Computed values

[HISS] diiron silicide (P-3m1): D(E) averaged from about 0.4 eV below to about 0.4 eV above EF = 0.304 states/eV per atom, spin polarization near EF = -31.43 %, largest atomic spin magnetic moment = 3.063 Bohr magnetons
[DFT (LDA)] BaAlBO3F2 (P63/m), neutral Al vacancy, 48-atom cell, from the pure elements (remark: doubtful: it includes the strain energy of another functional's geometry): E_f = 13.57 eV
[PET-OMat-S (machine-learned potential)] Zr3NbTe8 (R-3m), Nb-site Ta (TaNb), on 1 of 4 sublattice sites (remark: doubtful: it includes the strain energy of another functional's geometry): substitution energy = 0.19 eV
[DFT-HSE06] Cd4AtCl7 (P1) (remark: doubtful: it relaxed to a cell whose proportions differ from the given one's by over 8%): orientationally averaged effective hole mass (harmonic average) = 4.115 mₑ, ΔH_mix relative to CdAt2 (I-42d) and CdCl2 (I-42d) = 2.015 meV per atom
[PET-OMAD-S (machine-learned potential)] Cs3Rb2AuSb2 (R-3m): elastic modulus C44 = 4.33 GPa, largest normal-mode wavenumber at the simulation cell's Brillouin-zone center = 163.5 cm-1, Poisson's ratio from the Hill-averaged bulk and shear moduli = 0.294, vL (polycrystal) = 2.209 km/s, aggregate shear-wave velocity VS = 1.194 km/s, Debye temperature (elastic) = 114.9 K
[DFT-HSE06] MgV4GaC2 (P-6m2): D(E) averaged from about 0.4 eV below to about 0.4 eV above EF = 0.422 states/eV per atom
[DFT-r2SCAN] CdZnS2 (I-4m2), Al substituting for Zn, 1 in 8: substitution energy = 0.74 eV
[HSE12s+SOC] WIr2Al (P4/mmm), (110) surface, 6.0 Å film: work function = 4.88 eV